{"compound": "tetragonal CeMo2CSi2", "space_group": "P4/mmm", "system": "V_Si (q = 0) defect, periodic cell with 24 atoms", "method": "r²SCAN", "density of electronic states g(E) within roughly 0.4 eV on either side of the Fermi level [states/eV per atom]": 1.067}